Si(100)-(2×1), with one H on each dimer atom, reaction hexyne → C6H10* (in which the surface's Si-Si bond parts; hexyne = 3-hexyne), 1.18 nm² cell by r²SCAN+rVV10 (remark: not checked against measurements) => adsorbed-product state energy with respect to the isolated reactants -1.90 eV
*HN(CH3)2 → *N(CH3)2 + *H on the Al/Rh-terminated RhAl(110) facet by r²SCAN+rVV10//rev-vdW-DF2 (remark: not checked against measurements) => reaction energy for separately adsorbed reactants and products -0.02 eV